Simulation summary

[r²SCAN ΔSCF] quartz (SiO2) in P3221, no. 154, Li-C pair (Li_i–C_Si), charge -1, atom: Li with 3 O at 1.74 to 2.32 Å, part of the defect (remark: such values missed their lab check, which had only other elements): Li 1s XPS chemical shift vs. interstitial Li (q = +1) = -4.29 eV, initial-state Li 1s binding-energy shift with respect to the Li interstitial with charge +1 = -4.31 eV, final-state contribution to the Li 1s core-level shift relative to interstitial Li in charge state +1 = 0.02 eV
[PBEsol ΔSCF on r²SCAN geometries] wurtzite ZnO, Si-Li pair (Si_Zn–Li_Zn), charge +1, atom: Li with 4 O at 1.92 to 2.22 Å, part of the defect (remark: such values missed their lab check, which had only other elements): Li 1s binding energy minus that of lithium substituting for zinc in charge state -1 = 1.09 eV
[r²SCAN ΔSCF] wurtzite GaN in P63mc, no. 186, Li interstitial defect, charge +1, atom: Li with 3 N at 1.95 Å and 6 Ga at 2.32 to 2.40 Å, part of the defect (remark: such values missed their lab check, which had only other elements): Li 1s binding energy minus that of lithium substituting for gallium in charge state -2 = 3.95 eV, Li 1s initial-state CLS vs. Li_Ga (q = -2) = 4.41 eV, final-state contribution to the Li 1s core-level shift relative to Li on the Ga site in charge state -2 = -0.46 eV